Calculated properties

V3AsTe3 in P6_3/m by r²SCAN + spin-orbit coupling => magnetocrystalline anisotropy constant -0.29 MJ/m³, MAE -0.10 meV per magnetic atom
Ta2WAu in Cmmm by r²SCAN => ηQ(Ta) 0.24, ηQ(W) 0.52
CuIn2AsS2 in I-4m2, holes in the valence band by HSE06 + spin-orbit coupling => Seebeck coefficient S at room temperature and doping concentration 1e+18 cm⁻³ 544 uV/K, Seebeck coefficient S at room temperature and doping concentration 1e+19 cm⁻³ 350 uV/K, Seebeck coefficient S at room temperature and doping concentration 1e+20 cm⁻³ 183 uV/K, Seebeck coefficient S at room temperature and doping concentration 1e+21 cm⁻³ 73 uV/K
Ni2Sc2O7 in Fd-3m by HSE06 + spin-orbit coupling => Seebeck coefficient S (undoped, DOS scattering, 900 K) -939 uV/K
Sr5Sn2Bi in I4/mcm by r²SCAN => magnetic moment 0.00 μB per atom
V2Rh3Cu in P2/m by r²SCAN + spin-orbit coupling => magnetocrystalline anisotropy constant 0.019 MJ/m³, MAE 0.0047 meV per magnetic atom
YAuGa3 in I4mm, 197Au Mössbauer spectroscopy by r²SCAN => QS(Au) -1.14 mm/s, Au-site Vzz -10.7 ×10²¹ V/m², ηQ(Au) 0.00
Y5Ir2Au in I4/mcm by r²SCAN => Ir-site Vzz -17.9 ×10²¹ V/m², ηQ(Ir) 0.33, size of the Ir NMR quadrupolar coupling CQ 354 MHz, highest Ir NQR frequency 180 MHz, Au-site Vzz -0.84 ×10²¹ V/m², ηQ(Au) 0.00
Tl2AgU2S6 in C2/m by r²SCAN+rVV10 => Tl 6s electron count per atom (filled states) 1.9, barycentre of the filled part of the Tl 6s band referenced to the Fermi energy -4.82 eV, Tl 6p electron count per atom (filled states) 0.9, Ag 4d electron count per atom (filled states) 9.8, barycentre of the filled part of the Ag 4d band referenced to the Fermi energy -3.68 eV, U 6d electron count per atom (filled states) 2.5
MnRuIrGe in F-43m by r²SCAN + spin-orbit coupling => magnetocrystalline anisotropy constant -0.79 MJ/m³, MAE -0.27 meV per magnetic atom
BiSbTe2S in R3m by r²SCAN + spin-orbit coupling (remark: The undoped crystal's own electrons and holes change the coefficient by 10 μV/K or more up to 10¹⁸ per cm³ at 300 K, up to 10¹⁹ at 600 K and up to 10²⁰ at 900 K, and the second set's often at heavier doping and lower temperature too. Those values hang on the gap, and on giving electrons and holes the same relaxation time. r2SCAN usually makes a gap too narrow. HSE06 gives these bands a gap of 0.05 eV) => intrinsic Seebeck coefficient at 600 K -29 uV/K, intrinsic Seebeck coefficient at 900 K -10 uV/K
La2Ir3PtSi4 in P-4m2 by r²SCAN => Pt-site Vzz -0.30 ×10²¹ V/m², ηQ(Pt) 0.00
ZrTaMn4 in R3m by r²SCAN + spin-orbit coupling => Zr orbital magnetic moment (spin quantization axis along c) -0.027 μ_B, Ta orbital magnetic moment (spin quantization axis along c) -0.018 μ_B, orbital moment μL of Zr for spins parallel to the a axis -0.037 μ_B, orbital moment μL of Ta for spins parallel to the a axis -0.022 μ_B
EuCoF6 in P-1 by r²SCAN+U => average volume per atom 14.9 Å³ per atom
Y3MgAgAu2Al2 in Amm2 by r²SCAN => Au-site Vzz 23.9 ×10²¹ V/m², ηQ(Au) 0.27
CdBr2 in P63mc, electrons by r²SCAN + spin-orbit coupling => maximum power factor divided by relaxation time at 900 K with a Seebeck coefficient magnitude of at least 100 μV/K 11 ×10¹⁰ W/(m K² s)
TiIrZn3 in P21/m by r²SCAN => Ir-site Vzz 15.3 ×10²¹ V/m², ηQ(Ir) 0.24
CoPd3 in R-3m by r²SCAN + spin-orbit coupling => MAE 1.0 meV per magnetic atom
WO3 in Pbcn, Nd on W's site, in the growth that favours it most by r²SCAN with HSE06 band edges (remark: further charges may be stable) => formation energy at the VBM for charge state -1 7.51 eV, formation energy at the VBM for charge state -2 9.22 eV, formation energy at the VBM for charge state -3 10.46 eV
Zr2Ti3Ir in R-3m, 193Ir Mössbauer spectrum by r²SCAN => QS(Ir) 3.86 mm/s, Ir-site Vzz 25.1 ×10²¹ V/m², ηQ(Ir) 0.00
Pnnm FeAs2(101) on P4/nmm AgLaOS(001) by r²SCAN+rVV10 => interface dipole barrier -0.56 eV
AgAsSe2 in R-3m, on the r2SCAN structure by G0W0 from r²SCAN, plus r²SCAN's shift by spin-orbit coupling => computed energy band gap 0.36 eV [experiment: AgAsSe2 (rocksalt (B1), Fm-3m): band gap 0.9 eV]
HgCdO2 in C2/m, F on O's site, in equilibrium with the phases into which the crystal would decompose by r²SCAN with HSE06 band edges (remark: further charges may be stable; The perfect crystal gains by a distortion that a defect or a carrier set off in another calculation, so it is probably unstable at 0 K, and these numbers are for the undistorted form) => formation energy for EF in the middle of the band gap 0.48 eV
3C-SiC in F-43m, interstitial B by r²SCAN with HSE06 band edges (remark: further charges may be stable) => (+3/+2) level relative to the valence band maximum 1.39 eV, (+3/+2) level's depth below the conduction band minimum 0.84 eV, (+2/+1) level relative to the valence band maximum 1.70 eV, (+2/+1) level's depth below the conduction band minimum 0.53 eV, (+1/0) level relative to the valence band maximum 2.19 eV, (+1/0) level's depth below the conduction band minimum 0.04 eV